Computed values

## scandium zirconium copper germanide (Sc₂ZrCu₄Ge₄) (space group Immm, No. 71)
r2SCAN results
interband ε2 (3 eV): 18
interband ε2 (5 eV): 10

## AcCdIO6 (space group P312)
r2SCAN results
mean Bader basin volume (Cd): 14.9 Å³
mean Bader basin volume (Ac): 23.4 Å³
mean Bader basin volume (I): 8.4 Å³
mean Bader basin volume (O): 15.2 Å³

## SrCuZn3 (space group Cmcm)
r2SCAN results
colour CIELAB (L*): 89
colour CIELAB (a*): -1
colour CIELAB (b*): 1
colour CIELAB (C*): 1

## Sc-Nb-Pt-Sn compound ScNbPt₂Sn₂ (space group Pmn2₁, No. 31)
HSE06 results
calculated least direct gap: 1.18 eV
calculated band gap with spin-orbit coupling: 0.88 eV
calculated least direct gap with spin-orbit coupling: 1.12 eV

## magnesium iridium indium germanide (Mg₄Ir₂InGe) (space group P6̄m2, No. 187)
r2SCAN results
resistivity times mean free path along worst axis: 20.0 ×10⁻¹⁶ Ω m²

## Y2Ir4GeSi3 (space group P-4m2)
r2SCAN results
interband ε2 (3 eV): 12
interband ε2 (5 eV): 8.8

## Pd-Rh-Sn compound Pd₂RhSn (space group P4/mmm, No. 123)
r2SCAN results
states at the Fermi level: 1.04 per eV per atom

## Co-Ni-Pt compound CoNiPt₄ (space group P4/mmm, No. 123)
r2SCAN results
volume: 14 Å³ per atom

## rubidium actinium bromide (Rb₃AcBr₆) (space group P2₁/c, No. 14)
r2SCAN+rVV10 results
nearest neighbours (Ac–Br): 3.02 Å
nearest neighbours (Rb–Br): 3.32 Å

## sodium silver magnesium bromide (NaAgMgBr₄) (space group Imma, No. 74)
r2SCAN+rVV10 results
electron density of states mass: 0.29 m_e
effective density of conduction states at 300 K: 3.9e+18 per cm³
distance to the next conduction band: 1.06 eV
hole mass: 1.4 m_e
hole density of states mass: 1.9 m_e
effective density of valence states at 300 K: 6.7e+19 per cm³

## Ti-Nb-Zn-In compound TiNbZnIn (space group Pmmm, No. 47)
r2SCAN results
unscreened plasma energy of free electrons: 4.21 eV
least unscreened plasma energy over polarisations: 3.33 eV
lowest plasmon: 14.65 eV
sunlight absorbed by an opaque piece: 44 %
daylight through a 10 nm film: 25 %
width of hyperbolic range: 0.00 eV

## C₈H₁₄Cl₅InN₆O₃ (space group P1̄, No. 2)
r2SCAN+rVV10 results
nearest neighbours (O–H): 0.98 Å
nearest neighbours (N–H): 1.02 Å
nearest neighbours (C–H): 1.08 Å
nearest neighbours (C–O): 1.22 Å
nearest neighbours (C–N): 1.32 Å
nearest neighbours (H–Cl): 2.15 Å

## Pr₂(C₂O₄)₃·6H₂O (space group P1̄, No. 2)
HSE06 results
remark: 4f levels left out
calculated least direct gap: 5.05 eV

## Ag3FeV2O8 (space group C2/c)
r2SCAN+U results
distance to the next valence band of its spin: 0.00 eV

## TcICl₃ (space group Cc, No. 9)
r2SCAN+rVV10 results
mean Bader basin volume (Tc): 13.4 Å³
mean Bader basin volume (I): 42.3 Å³
mean Bader basin volume (Cl): 28.3 Å³

## strontium palladium oxide (Sr₃Pd₂O₆) (space group C2/c, No. 15)
r2SCAN shifted to the HSE06 gap results
onset of direct absorption at 1 per μm: 3.30 eV
calculated onset above band gap: 0.10 eV
onset of direct absorption at 10 per μm: 3.63 eV
direct absorption at 589 nm: 0.00 per μm
efficiency of an ideal solar cell 0.5 μm thick by direct absorption: 2.2 %

## PdPt6Ag (space group Amm2)
r2SCAN results
mean interband ε2 from 800 to 2500 nm: 55

## Ca4Ni3C5 (space group C2/m)
r2SCAN results
states at the Fermi level per eV per atom of its element (Ca 3d): 0.18
states at the Fermi level per eV per atom of its element (Ni 3d): 0.24
states at the Fermi level per eV per atom of its element (C 2p): 0.12

## η-W₃Ni₃C
r2SCAN results
nearest neighbours (W–C): 2.16 Å
nearest neighbours (Ni–Ni): 2.39 Å

## lanthanum platinum aluminum germanide (La₂Pt₄AlGe₃) (space group P4̄m2, No. 115)
r2SCAN results
unscreened plasma energy of free electrons: 4.24 eV
least unscreened plasma energy over polarisations: 2.54 eV
lowest plasmon: 14.97 eV
plasmonic quality −ε1/ε2 at 633 nm: 0.13
sunlight absorbed by an opaque piece: 43 %
daylight through a 10 nm film: 38 %

## In-Sn compound In₅Sn₂ (space group C2/m, No. 12)
r2SCAN results
nearest neighbours (In–Sn): 3.10 Å
nearest neighbours (In–In): 3.13 Å

## Hf₂As₂TeS (space group Imm2, No. 44)
HSE06 results
calculated band gap: 0.0 eV

## Ba2LaTaO6 (space group P21/c)
r2SCAN results
density: 7.08 g/cm³

## EuBiO₂(NO₃) (space group Cm, No. 8)
r2SCAN results
states at Fermi level with spin-orbit coupling: 0.60 per eV per atom

## francium uranium bromide (Fr₂UBr₆) (space group Fm3̄m, No. 225)
HSE06 results
calculated least direct gap: 3.16 eV

## Ti2PdPt5 (space group Pbam)
r2SCAN results
interband ε2 (0.5 eV): 14
interband ε2 (0.75 eV): 25
interband ε2 (1 eV): 39
interband ε2 (1.25 eV): 33
interband ε2 (1.5 eV): 32
interband ε2 (2 eV): 47

## Nb-Rh compound NbRh (space group Pmma, No. 51)
r2SCAN results
wavelength (dip in reflectance): 460 nm
reflectance (dip in reflectance): 54 %

## HoCr2Si2 (space group I4/mmm)
r2SCAN results
states at the Fermi level: 0.42 per eV per atom

## Sc-Ni-Zn compound Sc₂Ni₂Zn (space group C2/c, No. 15)
r2SCAN results
mean Bader basin volume (Sc): 11.6 Å³
mean Bader basin volume (Ni): 18.6 Å³
mean Bader basin volume (Zn): 18.1 Å³

## Hf-Mn-Ni compound Hf₂MnNi₉ (space group P4/mmm, No. 123)
r2SCAN results
electrons per atom (filled shells, Hf 5d): 3.3
band centre from the Fermi level (filled shells, Hf 5d): -3.27 eV
electrons per atom (filled shells, Mn 3d): 5.6
band centre from the Fermi level (filled shells, Mn 3d): -2.67 eV
electrons per atom (filled shells, Ni 3d): 8.8
band centre from the Fermi level (filled shells, Ni 3d): -2.07 eV

## lithium manganese indium bromide (LiMnInBr₄) (space group P2₁/m, No. 11)
r2SCAN+U+rVV10 shifted to the HSE06 gap results
refractive index at 589 nm (along b): 2.02
refractive index at 589 nm (along a): 2.06
refractive index at 589 nm (perpendicular to the ab plane): 2.11

## Sm(NH₂SO₃)₃·2H₂O (space group P1̄, No. 2)
HSE06 results
remark: 4f levels left out
calculated least direct gap: 7.60 eV